beta-Ga2O3 in C2/m, B migration by the vacancy mechanism, path: the lowest for long-range travel along one line, on Ga's site, paired with a vacancy of Ga, charge -3
functional: r2SCAN meta-GGA
remark: a rival form or path lies close; not checked against measurements
activation energy for migration under hydrostatic strain, volume change -1.5%: 2.119 eV
activation energy for migration under hydrostatic strain, volume change +1.5%: 2.147 eV
Em at -2% biaxial (001) in-plane strain: 2.158 eV
Em at +2% biaxial (001) in-plane strain: 2.066 eV
diffusion barrier under uniaxial [100] loading, strain -1%: 2.137 eV
diffusion barrier under uniaxial [100] loading, strain +1%: 2.127 eV

Sc/Cl co-substituted anatase TiO₂ with 1 Sc on the Ti sublattice and 1 Cl on the O sublattice per 8 f.u., lowest arrangement found, stress-free, space group Cm, the ideal anatase cell's axes a ≤ b
functional: DFT-LDA
remark: not checked against measurements; functionals give different space groups; the cell is polar, so this may be a frozen ferroelectric's response; includes local shifts around the defects
polarization estimated from nominal ionic charges: 8.3 μC cm⁻²

a-Si₃N₄ surface bearing 4.3 NH₂ groups and 4.3 NH groups per nm², reaction Ru(tmm)(CO)3 → Ru(tmm)(CO)2* + CO (Ru(tmm)(CO)3 = tricarbonyl(trimethylenemethane)ruthenium) at a full inhibitor layer of pivalic acid (bound by tBuCOOH + NH2* → C5H9O2* + NH3; 3.4 per nm²), less one molecule per cell,, 1.16 nm² cell
functional: r²SCAN+rVV10
remark: an unconfirmed saddle; one patch of a glass that a learned potential made; the slab has a lower form
Ru–N distance between the reacting atoms in the transition state: 2.88 Å
Ru–C distance between the reacting atoms in the transition state: 2.72 Å

MgO in Fm-3m, B(Mg)-Ti(Mg) pair, charge +2, C1 but nearly Cs symmetry, local vibrational mode: the 3rd highest of 4, mostly of atoms other than the defect's B
functional: r2SCAN meta-GGA
fractional contribution to the mode's kinetic energy from the largest contributor of 3 oxygen atoms 1.41 Å from the defect's boron: 0.32
proportion of the vibrational mode's kinetic energy carried by an O neighbour 1.41 Å away from the B of the defect (2nd greatest share of 3 such neighbours): 0.31
mode kinetic energy fraction on O at 1.41 Å from the defect B atom (3rd highest value among 3 such neighbors): 0.31
fractional contribution of the defect's boron atom to the kinetic energy of the mode: 0.04

T-phase (P42/nmc) HfO₂ (001) film with 6 layers of metal ions and vacuum on both sides, indexed on a 3.6 × 3.6 × 5.2 Å cell, with 2 H2O taken up on each face per 25 Å² cell
functional: r²SCAN+rVV10
remark: not checked against measurements; the film left that phase as it relaxed, and what it became depends on the search; sensitive to the arrangement of H
avg. bond length of H₂O bound to 1 cation (higher-E_vac face): 2.32 Å
atoms-in-molecules (AIM) charge averaged over H₂O species bonded to 1 cation on the face with the higher-lying vacuum level: 0.02 e

α-quartz SiO2 in P3221, B on Si's site next to N on O's site, charge +1, spin 1/2, about C1 symmetry
functional: PBEsol on HSE06 geometries
summed spin population Σρ(B): 0.00 electrons
summed spin population Σρ(N): 0.60 electrons
summed spin population Σρ(O): 0.39 electrons
summed spin population Σρ(Si): 0.01 electrons

H-terminated Si(111) with one H per top-layer Si atom, etch step (*Si)3SiH + H2O(g) → (*Si)3Si(OH) + H2(g) (H2O replacing H), 1.15 nm² cell
functional: r²SCAN+rVV10
ZPE correction to the activation energy from the adsorbed state: -0.08 eV
ZPE correction to the transition-state energy (vs. separated reactants): -0.05 eV
ZPVE correction to the adsorption energy before reaction: 0.03 eV
ZPE(separated products) − ZPE(separated reactants): -0.14 eV

amorphous InGaZnO4 of low density (4.75 g/cm³), O atom (neighbours Zn at 2.00 Å (which has 4 O), In at 2.03 Å (6 O), In at 2.09 Å (5 O); 3.78 Å from the defect) at an O vacancy (charge 0; the missing O was bonded to 3 In; nearest metals In at 1.9 Å, In at 2.1 Å, In at 2.4 Å, Ga at 3.3 Å and Ga at 3.6 Å)
functional: HSE06 ΔSCF on r²SCAN geometries
remark: not checked against measurements; a learned potential made the glass
EB(O 1s) − ⟨EB(O 1s, defect-free film)⟩: -0.97 eV

amorphous In-Ga-Zn oxide (In:Ga:Zn = 4:1:1), O atom (bonded to 4 In; 3.90 Å from the defect) at interstitial H (charge -1; as a hydroxyl; nearest metals In at 2.5 Å, Zn at 2.6 Å, In at 2.7 Å, In at 2.7 Å and In at 3.0 Å)
functional: r2SCAN meta-GGA
remark: such values missed their lab check; a learned potential made the glass; it may ionize in a larger cell; metals trap two of the electrons, and in HSE06 such forms are almost never as stable as charge +1
C_Q(¹⁷O): -1.92 MHz
ηQ: 0.30

formation of Mo(CO)₄* and NH* from Mo(NH)(CO)₄* on the Mo/N-terminated (001) facet of β-phase Mo₂N
functional: harmonic transition-state theory on r²SCAN+rVV10//rev-vdW-DF2
remark: the same calculation in rev-vdW-DF2 missed its lab check on barriers
log10(kf/s⁻¹) at 200 °C: 6.4
log10(kf/s⁻¹) at 300 °C: 7.6
log10(kf/s⁻¹) at 400 °C: 8.5

slab model of the monoclinic Hf₀.₅Zr₀.₅O₂ (010) surface (P21/c, free-standing, 2 cation layers), Hf and Zr in alternate planes, bare
functional: one-shot HSE06 on r²SCAN+rVV10 orbitals and geometries
remark: this method missed its lab check; it may have no barrier to the lower form; only metastable; the k-mesh can miss a band edge
ionization energy (IE) from the bulk VBM to the higher of the two faces' vacuum levels: 8.45 eV
ionisation energy from the bulk band edge (face with the lower vacuum level): 8.20 eV

gas-phase dissociation AlH2(NEt2)⁻ → AlH2⁻ + NEt2
functional: ωB97M-V//ωB97X-D3(BJ)
remark: not checked against measurements; the ion is at best metastable
dissociation energy at 0 K: 2.81 eV

Hf in place of one Si atom 0.5 Å below the Si-terminated tetragonal MoSi2(112) surface
functional: r²SCAN+rVV10 on rescaled rev-vdW-DF2 geometries
remark: the same calculation in rev-vdW-DF2 missed its lab check on pure metals
ΔE_sub (Hf from Hf(s), Si to Si(s)): 0.03 eV
solute segregation energy (zero at the corresponding site 4.4 Å deep, negative where this site is more stable): -1.12 eV

gas-phase dissociative ionization e⁻ + Mn(MeCp)(CO) → Mn(CO) + MeCp⁺ + 2 e⁻
functional: ωB97M-V//ωB97X-D3(BJ)
remark: not checked against measurements; a ground state's spin is unsure; a ligand is only loosely held, with no true bond
thermochemical threshold Eth(0 K): 10.74 eV

amorphous In-Ga-Zn-O (In:Ga:Zn = 5:1:6), Zn atom (bonded to 5 O; 3.49 Å from the defect) at an O vacancy holding one H (charge +1; as H on metal; the missing O was bonded to 1 In, 1 Ga and 2 Zn; nearest metals Zn at 1.9 Å, In at 2.0 Å, Ga at 2.9 Å, Zn at 3.5 Å and Zn at 3.6 Å)
functional: r2SCAN meta-GGA
remark: such values missed their lab check; a learned potential made the glass; includes a lasting rearrangement of the glass
⁶⁷Zn NQCC (C_Q): 13.8 MHz
ηQ: 0.66

gaseous TeO2(OH)2, name: dihydroxodioxotellurium
functional: ωB97X-D3(BJ)
shortest centre–ligand Te–O bond distance: 1.764 Å
maximum Te–O distance (central atom to ligand): 1.892 Å
smallest ∠(O–Te–O): 99 deg
largest oxygen–tellurium–oxygen bond angle: 128 deg

Ruddlesden-Popper Sr3Ti2O7 with 1 La for Sr and 1 Sc for Ti in 2 formula units, lowest arrangement found, stress-free, space group P1, the ideal Ruddlesden-Popper cell's axes a ≤ b
functional: DFT-LDA
remark: not checked against measurements; the cell is polar, so this may be a frozen ferroelectric's response; includes local shifts around the defects
polarization estimated from nominal ionic charges: 11.3 μC cm⁻²

CH₂CHCH₂ adsorption on Ni-terminated δ-Ni₂Si(100), axes ordered b < a < c
functional: r²SCAN+rVV10//rev-vdW-DF2
remark: the same calculation in rev-vdW-DF2 missed its lab check
energy of formation from CH₄(g) and H₂(g): 2.17 eV

interstitial O at the asymmetric 52.2° grain boundary (3 -4 0)/(2 -11 10) (Σ75) in CsCl-type RuAl, site ranked 41 of 127 from the most stable by a learned potential, 0.75 solute atoms per nm²
functional: DFT (PBEsol)
remark: not checked against measurements
segregation energy with the solute's ground-state site in bulk RuAl taken as zero (negative when bound): -0.47 eV

the gas-phase dissociative ionization e⁻ + PH(OMe) → PH + OCH3⁺ (rearranged) + 2 e⁻
functional: r²SCAN-D4//ωB97X-D3(BJ)
remark: not checked against measurements
thermochemical threshold Eth(0 K): 10.59 eV

rhombohedral ordered PbZr₀.₅Ti₀.₅O₃ in R3m, cerium replacing lead, on the 3a site with 9 O neighbours at a mean 2.77 Å
functional: G0W0 from r²SCAN + r²SCAN relaxation energies
remark: less sure for a partly filled d or f shell; the host's gap is unsure; a doubtful quasiparticle; not converged with the cell's size; not checked against measurements
(+1/+2) CTL above the VBM: 1.39 eV

hydroxylated wurtzite ZnO(0001) (5.6 bridging OH/nm²), Ga atom (in C2H6Ga; bonded to 2 C, and to 2 O of the surface) of the adsorbed product of the step O-H* + GaMe3 → O-GaMe2* + CH4, coverage 0.92 per nm²
functional: HSE06 ΔSCF on r²SCAN+rVV10 geometries
remark: not checked against measurements; the slab has an unscreened polarization field; the product may have lower forms
ΔBE(Ga 2p3/2) relative to Ga bonded to 3 C in GaMe3(g): -3.44 eV

aqueous cleavage of the Si-O bond of Si(CH3)3-OSi(OH)3 (a cluster model of a silylated oxide or low-k film) by F⁻ with NH4⁺, 3 further explicit waters, etchant at 1 mol/L, its parts already together, associative path
functional: PBE0-D3(BJ)/SMD//B3LYP-D4
remark: this method missed its lab check
Δ‡G at 25 °C (greatest increase from the reactants or any preceding local minimum): 90.5 kJ mol⁻¹
log10 of the Eyring rate constant per bond (s⁻¹) at 25 °C and 1 M preassociated etchant: -3.1

TiN in Fm-3m, B trapped at a vacancy of N, B next to 6 Ti, including the vacancy's formation, B taken from B2H6 with release of H2, removed N referred to the pure element
functional: PBEsol on rescaled r²SCAN geometries
remark: not checked against measurements
dissolution energy neglecting zero-point vibrations: 2.84 eV
solution energy with zero-point vibrational energy (ZPVE) evaluated at the r2SCAN level: 2.54 eV